We ran DD-PBE0 on HSE06 geometries on S on C's site next to a vacancy of C in 4H-SiC [P63mc] (4H polytype, charge +1, spin 1/2, on the hexagonal site of C and the quasi-cubic site of C, about Cs symmetry, nucleus: S with 4 Si at 2.15 to 2.44 Å, part of the defect, 3.48 Å from the atom with the most spin) and found that its ³³S NQCC is 7.90 MHz and its spin-up minus spin-down electron count in the atom's Voronoi cell is -0.001 electrons.

When the S–S complex (S<sub>Si</sub>–S<sub>Si</sub>) in silicon (Si) (charge +1, spin 1/2, about D3d symmetry, nucleus: S with 3 Si at 2.29 to 2.30 Å, part of the defect, 2.29 Å from the atom with the most spin, mean of 2 alike) is calculated with DD-PBE0 on HSE06 geometries (remark: probably depends on the cell's size; sensitive to the k-mesh), the ³³S NQCC is 28.0 MHz and the spin-up minus spin-down electron count in the atom's Voronoi cell is 0.022 electrons.

We ran r2SCAN on HSE06 geometries on the vacancy–S complex (V<sub>N</sub>–S<sub>N</sub>) in aluminum nitride (AlN) (charge -1, spin 1/2, about C1 symmetry, nucleus: S with 4 Al at 2.21 to 2.33 Å, part of the defect, 3.46 Å from the atom with the most spin) (remark: the sign means little, as η is near 1) and found that its ³³S NQCC is -3.20 MHz.

When S on O's site next to interstitial Cu in monoclinic HfO2 [P21/c] (charge +2, spin 1/2, on the O site with 3 Hf at a mean 2.08 Å, about C1 symmetry, nucleus: S with 1 Cu at 2.25 Å and 3 Hf at 2.40 to 2.49 Å, part of the defect, 2.25 Å from the atom with the most spin) is calculated with PBEsol on HSE06 geometries, the ³³S NQCC is -19.5 MHz and the spin-up minus spin-down electron count in the atom's Voronoi cell is 0.166 electrons.